First-principles data

Crystal & Case & Method & Remark & Result \\
\hline
reaction PhEt* + O* → cyclo[C(CH2CH2)CHCHCHCHCH]* + OH* on Ru(10-15) & PhEt: ethylbenzene & rev-vdW-DF2 & - & C-H distance in the transition state (breaking bond) 1.44 Å; H-O distance in the transition state (forming bond) 1.23 Å; magnitude of the transition state's imaginary frequency (rigid slab) 1353 cm-1; net Bader charge on the adsorbate in the transition state -1.01 e; zero-point correction to the forward barrier -0.12 eV \\
the reaction CHCH2CCCHCHC* + O* → CHCHCCCHCHC* + OH* on Ir(211) & - & rev-vdW-DF2 & - & C-H distance in the transition state (breaking bond) 1.30 Å; H-O distance in the transition state (forming bond) 1.36 Å; magnitude of the transition state's imaginary frequency (rigid slab) 1090 cm-1; net Bader charge on the adsorbate in the transition state -1.34 e; zero-point correction to the forward barrier -0.10 eV \\
the reaction Mo((CH3)3CN)2(N(CH3)2)2* → Mo((CH3)3CN)2(CH3NCH2)(N(CH3)2)* + H* on Mo(110) & - & rev-vdW-DF2 & - & C-H distance in the transition state (breaking bond) 1.60 Å; magnitude of the transition state's imaginary frequency (rigid slab) 933 cm-1; net Bader charge on the adsorbate in the transition state -1.81 e; zero-point correction to the forward barrier -0.15 eV \\
the reaction (EtCp)* + O* → cyclo[C(CHCH3)CHCHCHCH]* + OH* on Rh(111) & - & rev-vdW-DF2 & the barrier may be too low, as DFT didn't follow the whole path & C-H distance in the transition state (breaking bond) 1.44 Å; H-O distance in the transition state (forming bond) 1.14 Å; magnitude of the transition state's imaginary frequency (rigid slab) 890 cm-1; net Bader charge on the adsorbate in the transition state -0.69 e; zero-point correction to the forward barrier -0.13 eV \\